| crystal | space group | case | method | QTAIM (Bader) net atomic charge of Na at the saddle point [e] | μ(Na) at the transition state [Bohr magnetons] | relaxation volume ΔV$_{rel}$ at the transition state [Å³] | shortest Na-Al interatomic distance at the saddle point [Å] | shortest Na-Rh interatomic distance at the saddle point [Å] |
|---|---|---|---|---|---|---|---|---|
| RhAl (rhodium aluminide) | Pm$\bar{3}$m, #221 | vacancy-mediated migration of Na, on Rh's site, paired with a vacancy of Rh | r²SCAN | 0.73 | 0 | 9.6 | 2.64 | 2.95 |